We ran r2SCAN+rVV10 on NaZn$_4$Ga intermetallic (space group P-6m2) and found that its ⟨γ⟩_Wulff is 0.84 J m⁻², its Wulff area fraction of the main facet family is 48 %, its equilibrium morphology flatness is 1, its crystal elongation from the Wulff construction is 1.24, its sphericity Ψ of the equilibrium particle shape is 0.95 and its formation energy of a 5 nm nanoparticle is 0.080 eV/atom.
We ran r2SCAN on CaTi2VSb4 (space group Fmmm) and found that its ⟨γ⟩_Wulff is 0.62 J m⁻², its Wulff area fraction of the main facet family is 53 %, its equilibrium morphology flatness is 2.35, its crystal elongation from the Wulff construction is 1.14, its sphericity Ψ of the equilibrium particle shape is 0.79 and its formation energy of a 5 nm nanoparticle is -0.497 eV/atom.
When the titanium nitride Ti$_7$N$_9$ (space group C2/m) is calculated with r2SCAN, the ⟨γ⟩_Wulff is 1.36 J m⁻², the Wulff area fraction of the main facet family is 51 %, the equilibrium morphology flatness is 1.07, the crystal elongation from the Wulff construction is 1.12, the sphericity Ψ of the equilibrium particle shape is 0.85 and the formation energy of a 5 nm nanoparticle is -1.563 eV/atom.
When CsHf$_2$Ta$_5$Bi intermetallic (space group P4/nmm) is calculated with r2SCAN+rVV10, the ⟨γ⟩_Wulff is 0.34 J m⁻², the Wulff area fraction of the main facet family is 86 %, the equilibrium morphology flatness is 11.14, the crystal elongation from the Wulff construction is 1 and the sphericity Ψ of the equilibrium particle shape is 0.42.